amorphous HfO2 surface with an OH density of 6.7 nm⁻², reaction [C8H17S]* + Hf(NMe2)4 → NMe2* + [C8H17S]Hf(NMe2)3 (Hf(NMe2)4 = tetrakis(dimethylamido)hafnium) at a full inhibitor layer of 1-octanethiol (bound by OctSH + OH* → C8H17S* + H2O; 4.2 per nm²), surface cell area 1.19 nm², p = 10 Pa / transition-state theory on optB88-vdW//r²SCAN+rVV10 (remark: not checked against measurements; a higher saddle may lie on the way; from a constrained structure, not a true saddle; one patch of a glass that a learned potential made; with estimated vibrations) / Arrhenius activation energy at 250 °C, relative to the adsorbed state: 3.04 eV / log10 of the forward rate constant from the adsorbed state (s⁻¹) at 250 °C: -21.8 / log10(k_rev/s⁻¹) at 250 °C: 12.9 / base-10 logarithm of the reactive sticking coefficient, 250 °C: -33.3
bare Rh(111), reaction Ru(EtCp)2 → C14H17Ru* + H* (by C-H scission; Ru(EtCp)2 = bis(ethylcyclopentadienyl)ruthenium) at a full inhibitor layer of butanethiol (bound by BuSH → C4H9S* + ½ H2; 7.0 per nm²), 0.99 nm² cell, gas at 10 Pa / transition-state theory on optB88-vdW//r²SCAN+rVV10 (remark: not checked against measurements; a surface atom is drawn up, over an unknown barrier; from a constrained structure, not a true saddle; its electronic state is in doubt; r2SCAN+rVV10's magnetism here may be an artefact; the final products' energy is unknown; with estimated vibrations) / log10 of the net rate per site in s⁻¹ at 150 °C, ignoring competing reactions: -52.5 / log10 of the net rate per site in s⁻¹ at 250 °C, ignoring competing reactions: -42.7 / log10 of the net rate per site in s⁻¹ at 350 °C, ignoring competing reactions: -36.0
Cu(100) carrying one Cl per two surface atoms in fourfold hollows, c(2×2) ordered, reaction Cl* + MoO2Cl2 → MoO2Cl3* (bound by one of its O in the place of that Cl), surface cell area 1.01 nm², p = 10 Pa / transition-state theory on rev-vdW-DF2//r²SCAN+rVV10 (remark: this method missed its lab check on sticking probabilities; a higher saddle may lie on the way; the saddle may be that of another motion; with estimated vibrations) / log10 of the forward rate constant from the adsorbed state (s⁻¹) at 250 °C: 3.3
Mo(110), with half a layer of O in threefold hollows (2×1), reaction MoO2Cl2 → MoO2Cl* + Cl* at a full inhibitor layer of (dimethylamino)trimethylsilane (bound by SiMe3(NMe2) → SiC3H9* + C2H6N*; 1.1 per nm²), 1.82 nm² cell / optB88-vdW//r²SCAN+rVV10 (remark: not checked against measurements; from a constrained structure, not a true saddle; the inhibitors move aside, over an unknown barrier) / apparent barrier (transition state vs. separated reactants): -2.03 eV / activation energy from the adsorbed state: 0.14 eV / shift of the transition-state energy by the inhibitor, inhibited less uninhibited surface, each at its best site: -0.29 eV